{"compound": "Pt3Pb3STe5", "space_group": "Cm, No. 8", "method": "PET-OMat-S (machine-learned potential)", "remark": "without LO-TO splitting", "maximum zone-center phonon frequency (no LO-TO splitting) [1/cm]": 234}
{"compound": "Ba4RhAg3", "space_group": "R-3m, No. 166", "method": "r2SCAN", "K_0 [GPa]": 30}
{"compound": "C16H12S2", "space_group": "P21, No. 4", "method": "LDA", "remark": "doubtful: it includes the strain energy of another functional's geometry", "E_form [eV atom⁻¹]": -0.02}
{"compound": "PNO2H6", "space_group": "C2/m, No. 12", "method": "HSE06+D3(BJ)", "theoretical band gap [eV]": 0.00}
{"compound": "Al6PAs5", "space_group": "R3, No. 146", "method": "LC-ωPBE", "cell volume per atom [Å3/atom]": 21.8}
{"compound": "TiSiC2", "space_group": "P63mc", "system": "-1.5% uniaxial strain along [11-20]", "method": "PBEsol", "remark": "doubtful", "electron effective mass [m0]": 0.64}
{"compound": "TaNbPd", "space_group": "P4/nmm, No. 129", "method": "SevenNet-l3i5 (machine-learned potential)", "E_form [eV atom⁻¹]": -0.23}
{"compound": "Ba2PbTe3", "space_group": "P-3m1", "method": "r2SCAN", "cell volume per atom [Å3/atom]": 40.9}
{"compound": "CuBSSe", "space_group": "Cc, No. 9", "system": "P = 16 GPa", "method": "GLLB-SC", "hole conductivity effective mass (directional harmonic mean) [m0]": 0.346}
{"compound": "In4Al2P3As3", "space_group": "P3m1, No. 156", "method": "r2SCAN", "C13 [GPa]": 36.93, "C33 [GPa]": 134.9, "C44 [GPa]": 30.66, "Poisson's ratio (Hill)": 0.279, "empirically estimated Vickers hardness [GPa]": 5.361, "polycrystalline longitudinal sound velocity [km s⁻¹]": 5.037}
{"compound": "Zr2SnTiTe8", "space_group": "C2/m", "method": "LDA", "density of electronic states g(E) within roughly 0.4 eV on either side of the Fermi level [states/eV per atom]": 0.476}
{"compound": "FeCo15Ni4", "space_group": "P4/mmm", "method": "PET-OMat-S (machine-learned potential)", "E_form [eV atom⁻¹]": 0.01}
{"compound": "GaN", "space_group": "P63/mmc, No. 194", "method": "GW (G0W0 from PBE)", "theoretical band gap [eV]": 2.49, "measured": "GaN (wurtzite, P63mc): band gap 3.42 eV"}
{"compound": "Ag2Cu7", "space_group": "P-31m", "method": "PBEsol", "C33 [GPa]": 250.4, "C44 [GPa]": 49.18, "Poisson's ratio (Hill)": 0.356, "polycrystalline longitudinal sound velocity [km s⁻¹]": 4.734, "aggregate shear-wave velocity V_S [km s⁻¹]": 2.236, "θ_D from elastic constants [K]": 321.6}
{"compound": "Ta4Mn", "space_group": "I4/m, No. 87", "method": "MACE-MPA-0 (machine-learned potential)", "remark": "without LO-TO splitting", "maximum zone-center phonon frequency (no LO-TO splitting) [1/cm]": 196}
{"compound": "PbGeAs2", "space_group": "I-42d", "system": "at 2 GPa", "method": "r2SCAN", "relative change in volume ΔV/V_0 [%]": -5.029}